Formula & Symmetry & System & Functional & Remark & ¹⁷O NQCC [MHz] & Atomic spin population (Voronoi partitioning) [electrons] \\
\hline
monoclinic HfO2 & P21/c & Al on Hf's site next to Ta on Hf's site, charge +1, spin 1/2, about C1 symmetry, nucleus: O with 3 Hf at 2.03 to 2.16 Å, 2.94 Å from the atom with the most spin & r2SCAN on HSE06 geometries & a lower, rearranged state exists & -0.98 & 0.030 \\